Calculated properties

Task: estimate the an independent-particle absorption spectrum (r2SCAN, shifted to HSE06's gap) result for Ca2TaMoO6 (P21/c).
Answer: calculated height of the onset of absorption above the band gap 0.61 eV, birefringence at 589 nm 0.057 and refractive index at 589 nm 2.42

Task: estimate the an independent-particle absorption spectrum (r2SCAN, shifted to G0W0's gap) result for calcium ferrite-type SrIn2O4 (gap: G0W0, wavelength: 589, thickness: 500).
Answer: calculated height of the onset of absorption above the band gap 0.31 eV, refractive index at 589 nm 1.98 and birefringence at 589 nm 0.031